Computed values

Q: What does DFT-PBEsol give for CdGeBr₆ [R3̄]?
A: The calculated smallest direct gap is 0.590 eV.

Task: estimate the GW (G0W0 from r2SCAN) result for CaCu₂SiS₄ [I4̄2m] (+1.6% uniaxial strain along [100], other dimensions held).
Answer: calculated smallest direct gap 2.740 eV

Task: estimate the B1WC result for Al5P4Sb [I-4].
Answer: calculated band gap 2.13 eV

Q: What does MACE-MPA-0 (machine-learned potential) give for Ni4CuAl3 [P4/mmm]?
A: The lowest optical phonon at the zone centre (negative if imaginary) is 106.2 cm⁻¹.

Q: What does DFT (r2SCAN) give for Ti₆PdAg [Pm3̄] (remark: without LO-TO splitting)?
A: The highest zone-center phonon frequency is 288 cm-1.

Task: estimate the rSCAN result for GeC [P42/mnm].
Answer: volume 12.5 Å³/atom

Q: What does BEEF-vdW give for HSbS2 [C2/m] (remark: without LO-TO splitting)?
A: The highest zone-center phonon frequency is 2596 cm-1.

Task: estimate the LDA (VWN) result for Ti₃Mn₂Fe [P4/mmm] (+3% biaxial strain in the (001) plane, other dimensions held).
Answer: density of states within about 0.2 eV of the Fermi level 0.959 states/eV per atom, spin polarisation near the Fermi level -23.39 % and largest spin moment on one atom 0.640 μB

Q: What does DFT-PBEsol give for Ti3TaC [Pm-3m]?
A: The volume is 14.6 Å³/atom.

Task: estimate the DFT (r2SCAN) result for AuNa₂Ag [I4̄m2].
Answer: volume 20.1 Å³/atom

Task: estimate the WC result for ScRhNiCu [F4̄3m].
Answer: calculated band gap 0.00 eV

Q: What does HISS give for ordered Sn₀.₃₇₅Ge₀.₂₅Si₀.₃₇₅ [P3m1]?
A: The lowest optical phonon at the zone centre (negative if imaginary) is 40.48 cm⁻¹.